F-covered Si$_{0.5}$Ge$_{0.5}$(100) surface (2×1, 1 F on each dimer atom), etch step F2(g) → F (on a further Ge and a further Ge) + F (on the site's own Ge), with the surface's Ge-Ge and Ge-F parted, and Ge-F formed (the first reaction of F2 near the Ge-Ge back bond of (*Ge)(*Si)GeF2; once the site has reacted with 1 F2), at a site with one Ge that starts bonded to F at 1.72, F at 1.78, Si at 2.40 and Ge at 2.43 Å, 1.22 nm² cell by r2SCAN+rVV10 (remark: this method missed its lab check on barriers; another bond may react more easily; no saddle was found; one random arrangement of the alloy; the barrier from the intact adsorbed state is unknown) -> energy barrier measured from the path's initial state 0.00 eV
amorphous InGaZnO4 with 6.9 OH per nm², reaction O-H* + Si2H6 → O-SiH3* + SiH4 (first ligand exchange), 1.16 nm² cell by r2SCAN+rVV10 (remark: this method missed its lab check on barriers; one patch of a glass that a learned potential made) -> barrier height ΔE‡ referenced to the adsorbed reactant state 1.06 eV, barrier height measured from the separated reactants 0.51 eV, reverse activation barrier E$_a$,r with respect to the adsorbed products 1.99 eV, overall E$_a$ (max. rise from any state to a later state, incl. desorption) 1.06 eV
H-covered Ge(111) with one adatom bound to each topmost Ge, etch step (*Ge)GeH2F + HF(g) → *GeH + GeH2F2(g) (HF breaking the last Ge-Ge back bond), 1.25 nm² cell by rev-vdW-DF2//r2SCAN+rVV10 (remark: r2SCAN+rVV10 missed its lab check on barriers) -> ΔE‡ relative to the adsorbed reactants 1.64 eV, energy of the transition state with respect to the infinitely separated reactants 1.26 eV, reverse activation barrier with respect to the adsorbed final state 1.37 eV
amorphous ZnSnO3, reaction Zn-O + H2O → Zn-OH + H-O of one molecule with one Zn-O bond, at one 2.06 Å bond picked as typical, with the attacked Zn bonded to 4 O, and the leaving O to 3 Zn and 1 Sn at angles of 86°, 109° and 118° to the bond by PBE0-D3(BJ) on r2SCAN+rVV10 geometries (remark: barely checked against measurements; a learned potential made the glass; other bonds change too; probably about 0.2 eV too low, to judge by coupled cluster on molecules; the search is unsure in glasses with a metal; includes the molecule's move from another atom, where it may react more easily) -> activation barrier ΔE‡ referenced to the molecule's most stable precursor state at the bond 0.27 eV
(01$\bar{1}$2) GaF$_3$ with one additional GaF$_3$ unit, ligand transfer F* + SiCl2(CH3)2 → Cl* + SiFCl(CH3)2, which hands Cl to the added Ga atom (originally bonded to 6 F), 2.01 nm² cell by rev-vdW-DF2//r2SCAN+rVV10 (remark: r2SCAN+rVV10 missed its lab check on barriers; a bond has opened before the start, over an unknown barrier; a higher saddle may lie on the way; the barrier may be largely the molecule's release from another site) -> intrinsic barrier from the adsorbed state 1.12 eV, E$_{TS}$ − E$_{separated}$ reactants 0.27 eV, reverse barrier height referenced to the adsorbed products 0.50 eV
amorphous SiO2 with 4.1 F per nm², etch step (*O)SiF3 + CF2(g) → SiF3-CF2-*O (CF2 inserting into the Si-O back bond; once the site has reacted with 2 HF), at a site with one Si that starts bonded to F at 1.56, F at 1.57, F at 1.57 and O at 1.60 Å, whose 1.60 Å bond breaks, 1.45 nm² cell by rev-vdW-DF2//r2SCAN+rVV10 (remark: r2SCAN+rVV10 missed its lab check on barriers; one patch of a glass that a learned potential made; one site of one small amorphous model; the surface is metastable, as it has a lower form) -> ΔE‡ relative to the adsorbed reactants 0.83 eV, energy of the transition state with respect to the infinitely separated reactants 0.59 eV, back-reaction barrier 1.00 eV, overall activation barrier ΔE‡ (largest uphill difference between any state and a subsequent one) 0.83 eV
otherwise adsorbate-free GaP(110) surface, reaction AsHC(CH3)3* → AsH* + H* + CH2C(CH3)2(g) (β-hydride elimination; the group's β H atom goes to a surface P atom that is bonded to its site) at two bonded surface atoms (Ga-AsHC(CH3)3 and P-H), 1.25 nm² cell by RPBE//r2SCAN+rVV10 (remark: not checked against measurements; a lower path may exist) -> activation barrier 2.32 eV, E$_b$,rev referenced to the adsorbed products 0.57 eV
Si(001) 2×1 surface without co-adsorbates, reaction F* + H* → HF(g) (recombinative desorption) at facing atoms of two dimer rows (Si-F and Si-H), 2.36 nm² cell by RPBE//r2SCAN+rVV10 (remark: r2SCAN+rVV10 missed its lab check on barriers; a state with two lone dangling bonds may have a lower, spin-polarized form) -> activation barrier 2.61 eV, E$_b$,rev referenced to the adsorbed products 0.60 eV
clean Ge(001)-2x1, reaction BH3(g) → BH2* + H* (dissociative adsorption; BH2 goes to the Ge atom and H to the Sn atom) at neighbouring atoms of two dimers in one row (bare Ge and bare Sn), 2.56 nm² cell by HSE06-D3(BJ)//r2SCAN+rVV10 (remark: r2SCAN+rVV10 missed its lab check on barriers) -> forward reaction barrier from the adsorbed state 0.96 eV, E$_{TS}$ − E(separated reactants) -0.49 eV
amorphous TiSi2O6, reaction Si-O + H2O → Si-OH + H-O of one molecule with one Si-O bond, at one 1.61 Å bond picked as typical, with the attacked Si bonded to 4 O, and the leaving O to 1 Si and 1 Ti at an angle of 139° to the bond by PBE0-D3(BJ) on r2SCAN+rVV10 geometries (remark: barely checked against measurements; a learned potential made the glass; other bonds change too; probably about 0.2 eV too low, to judge by coupled cluster on molecules; the search is unsure in glasses with a metal; the attacked bond doesn't fully break; a higher saddle may lie on the way) -> activation barrier ΔE‡ referenced to the molecule's most stable precursor state at the bond 1.43 eV
β-Si3N4(10-10) with 4.5 NH2 and 4.5 NH per nm², etch step (*N)3SiF + HF(g) + NH3(g) → (*N)2SiF2 + *NH + NH3(g) (HF breaking the Si-N back bond, with NH3 as the proton's relay), 1.32 nm² cell by rev-vdW-DF2//r2SCAN+rVV10 (remark: r2SCAN+rVV10 missed its lab check on barriers) -> ΔE‡ relative to the adsorbed reactants 1.21 eV, energy of the transition state with respect to the infinitely separated reactants -0.22 eV, reverse activation barrier with respect to the adsorbed final state 0.51 eV
OH-covered wurtzite ZnO(0001) with 5.6 bridging OH groups per nm², reaction O-H* + In(NMe2)3 → O-In(NMe2)2* + HNMe2 (first ligand exchange), 1.08 nm² cell by RPBE//r2SCAN+rVV10 (remark: r2SCAN+rVV10 missed its lab check on barriers; a more strongly bound state lies off this path; the polar slab has an unscreened field) -> forward reaction barrier from the adsorbed state -0.25 eV, effective energy barrier including the desorption step (largest climb from any state to any later state) 0.00 eV
GaN(10$\bar{1}$0) surface with one terminal Ga-F bond per top-layer Ga and one terminal N-H bond per top-layer N, etch step *GaF + *NH + HF(g) + H2O(g) → *GaF-F + *NH-H + H2O(g) (HF splitting its H-F bond over GaF and NH, with H2O as the proton's relay), 0.99 nm² cell by rev-vdW-DF2//r2SCAN+rVV10 (remark: not checked against measurements; a higher saddle may lie on the way; the saddle covers only a later part of the step) -> ΔE‡ relative to the adsorbed reactants 1.75 eV, energy of the transition state with respect to the infinitely separated reactants 0.51 eV, overall E$_a$ (max. rise from any state to a later one, incl. desorption) 2.12 eV
otherwise adsorbate-free InP(110) surface, reaction Cl* + H* → HCl(g) (recombinative desorption) at two bonded surface atoms (In-Cl and P-H), 1.47 nm² cell by rev-vdW-DF2//r2SCAN+rVV10 (remark: r2SCAN+rVV10 missed its lab check on barriers) -> activation barrier 1.28 eV, E$_b$,rev referenced to the adsorbed products 0.20 eV, effective energy barrier including the desorption step (largest climb from any state to any later state) 1.36 eV
hydroxylated β-Ga2O3(010), with 5.8 terminal OH and 5.8 bridging OH per nm², reaction O-In(acac)2* + H2O → O-In(OH)(acac)* + Hacac (co-reactant's ligand exchange; following O-H* + In(acac)3 → O-In(acac)2* + Hacac; the grafted In is bonded to one O and two OH of the surface), 1.37 nm² cell by RPBE//r2SCAN+rVV10 (remark: r2SCAN+rVV10 missed its lab check on barriers; a higher saddle may lie on the way; a lower path may exist; the barrier may be largely the molecule's release from another site; the reference surface relaxed to a lower form) -> activation barrier, largest rise from a minimum to a saddle 1.76 eV, E$_{TS}$ − E(separated reactants) 1.22 eV, back-reaction barrier (largest minimum-to-saddle climb) 0.50 eV
BaF2(111), ligand transfer F* + AlCl(CH3)2 → CH3* + AlFCl(CH3), which hands CH3 to a top Ba atom (originally bonded to 7 F), 1.48 nm² cell by r2SCAN+rVV10 (remark: this method missed its lab check on barriers; a higher saddle may lie on the way; a lower path may exist) -> intrinsic barrier from the adsorbed state 2.75 eV, E$_{TS}$ − E$_{separated}$ reactants 0.58 eV, reverse barrier height referenced to the adsorbed products 1.84 eV, overall activation barrier including product desorption (maximum energy increase from any state to a subsequent one) 3.34 eV
otherwise H-covered diamond(111) surface, reaction SiH3* → SiH2* + H* (decomposition of an adsorbed fragment; the group's H moves to a surface C atom that is two bonds from its site) at two neighbouring top atoms (C-SiH3 and bare C), 0.88 nm² cell by HSE06-D3(BJ)//r2SCAN+rVV10 with a ωB97M-V cluster correction (remark: r2SCAN+rVV10 missed its lab check on barriers) -> activation energy 0.65 eV, energy barrier in the reverse direction 1.11 eV
pristine bixbyite In$_2$O$_3$(111), etch step *InCl2 + HCl(g) → *InCl2-Cl + H (on 1 O) (HCl splitting its H-Cl bond; once the site has reacted with 2 HCl), 1.78 nm² cell by rev-vdW-DF2//r2SCAN+rVV10 (remark: not checked against measurements; the reference surface relaxed to a lower form) -> ΔE‡ relative to the adsorbed reactants 0.17 eV, energy of the transition state with respect to the infinitely separated reactants -0.36 eV
LiF (100), ligand transfer F* + In(CH3)3 → CH3* + InF(CH3)2, which hands CH3 to a top Li atom (originally bonded to 5 F), 1.18 nm² cell by HSE06-D3(BJ)//r2SCAN+rVV10 (remark: r2SCAN+rVV10 missed its lab check on barriers; no saddle was found; the ligand ends on another atom) -> intrinsic barrier from the adsorbed state 3.23 eV
α-AlF3(01-12) at its fivefold site, ligand transfer F* + SiCl4 → Cl* + SiFCl3, which hands Cl to a top Al atom (originally bonded to 5 F), 1.92 nm² cell by RPBE//r2SCAN+rVV10 (remark: r2SCAN+rVV10 missed its lab check on barriers) -> intrinsic barrier from the adsorbed state 0.83 eV, E$_{TS}$ − E$_{separated}$ reactants 1.22 eV, reverse barrier height referenced to the adsorbed products 0.27 eV
β-ZrF$_4$(100) surface, ligand transfer F* + Al(CH3)2(OCH3) → OCH3* + AlF(CH3)2, which hands OCH3 to a top Zr atom (originally bonded to 6 F), 1.54 nm² cell by rev-vdW-DF2//r2SCAN+rVV10 (remark: r2SCAN+rVV10 missed its lab check on barriers; a higher saddle may lie on the way; a lower path may exist) -> intrinsic barrier from the adsorbed state 0.43 eV, E$_{TS}$ − E$_{separated}$ reactants -1.68 eV, reverse barrier height referenced to the adsorbed products 0.42 eV
bare cubic TaN(100), distorted, reaction Hf(NMe2)3* → Hf(NMe2)2* + NMe2* (further dissociation; following Hf(NMe2)4 → Hf(NMe2)3* + NMe2*; the grafted Hf is bonded to one N of the surface), 1.54 nm² cell by RPBE//r2SCAN+rVV10 (remark: not checked against measurements; its electronic state is in doubt; the ideal slab's distortion is peculiar to this cell) -> activation barrier 1.12 eV, reverse barrier height E$_b$,rev 0.34 eV
LaF3(0001), ligand transfer F* + ZrCl4 → Cl* + ZrFCl3, which hands Cl to a top La atom (originally bonded to 9 F), 1.33 nm² cell by ωB97M-V//r2SCAN+rVV10 (remark: r2SCAN+rVV10 missed its lab check on barriers; a higher saddle may lie on the way; a lower path may exist) -> intrinsic barrier from the adsorbed state 0.59 eV, E$_{TS}$ − E$_{separated}$ reactants -1.64 eV, reverse barrier height referenced to the adsorbed products 0.64 eV, overall activation barrier including product desorption (maximum energy increase from any state to a subsequent one) 1.84 eV
unpassivated clean InSb(110) surface, reaction AsH3(g) → AsH2* + H* (dissociative adsorption; AsH2 goes to the In atom and H to the Sb atom) at two bonded surface atoms (bare In and bare Sb), 1.80 nm² cell by HSE06-D3(BJ)//r2SCAN+rVV10 (remark: r2SCAN+rVV10 missed its lab check on barriers) -> forward reaction barrier from the adsorbed state 1.30 eV, E$_{TS}$ − E(separated reactants) 0.57 eV, reverse barrier height E$_b$,rev 0.88 eV